Calculations on P21/c monoclinic Hf₀.₅Zr₀.₅O₂ with 6.25% La and 6.25% Y cation-site substitution and 3.12% compensating O-site vacancies (stress-free, one quasi-random Hf14Zr14La2Y2O62 cell) with r2SCAN+rVV10 (remark: not checked against measurements) yield a total energy relative to the ferroelectric orthorhombic phase (Pca21) of -7.8 meV per formula unit.
With HSE06 on r2SCAN+rVV10 geometries, we obtain for antipolar orthorhombic (Pbca) HfO2 with Sm on 18.8% of the cation sites and compensating vacancies on 4.69% of the O sites (stress-free, one quasi-random Hf26Sm6O61 cell) (remark: not checked against measurements; the polar phase is strongly distorted; a more distorted form of the stress-free antipolar phase is lower) a total energy relative to the ferroelectric orthorhombic phase (Pca21) of 8.3 meV per formula unit.